- 4H-SiC, P_Si-V_Si complex, on the hexagonal site of Si and the quasi-cubic site of Si, net spin 1 μB at charge -2 and 0 μB at charge -3: HISS (remark: such values missed their lab check) relaxation energy (charge -2, from the geometry of charge -3) 0.46 eV, Huang Rhys factor (charge -2, from the geometry of charge -3) 6.0, effective phonon energy (charge -2, along the -2/-3 configuration coordinate) 71 meV, relaxation energy (charge -3, from the geometry of charge -2) 0.48 eV, Huang Rhys factor (charge -3, from the geometry of charge -2) 5.9, effective phonon energy (charge -3, along the -2/-3 configuration coordinate) 76 meV